Computed values

Within DFT-r2SCAN, Ru3Ge7 (Im-3m) is found to have a position of the reflectivity dip of 650 nm and a R at the reflectance dip of 36 %.